First-principles data

Q: What does HSE06 give for In substituting for B (next to 2 C) in B13C2 (R-3m) (1 in 26) (remark: doubtful: it includes the strain energy of another functional's geometry)?
A: The ΔE_sub is 2.62 eV.